1. MgSnS2 (space group P3m1): PBEsol electron band mass 0.33 m_0
2. Ge5S3Te2 (space group C2/m): r²SCAN (remark: doubtful: the gap is so narrow that the bands may be inverted) directionally averaged hole effective mass (harmonic mean) 0.044 m_0
3. Cs2KRbCa4Sb4 (space group I4mm): HSE06 (remark: doubtful: it includes the strain energy of another functional's geometry) enthalpy of mixing ΔH_mix from the P4mm end members CsRbCa2Sb2 and CsKCa2Sb2 0.137 meV per atom
4. AuPdSn (space group P4/nmm): PET-OMAD-S (machine-learned potential) C11 130.4 GPa, C12 101.1 GPa, C13 104.6 GPa, C33 221.1 GPa, C44 -0.32 GPa